1. the reaction CH3CHCO* → CH2CHCO* + H* on Co(0001): harmonic transition-state theory on rev-vdW-DF2 (remark: this method missed its lab check on barriers) log10 of the forward rate coefficient in s⁻¹ at 200 °C 8.0, log10 of the forward rate coefficient in s⁻¹ at 300 °C 8.8, log10 of the forward rate coefficient in s⁻¹ at 400 °C 9.4, log10(k_rev/s⁻¹) at 300 °C, per site at unit coverages 5.7, log10 of the probability of reaction per surface impingement from the gas at 300 °C 0.0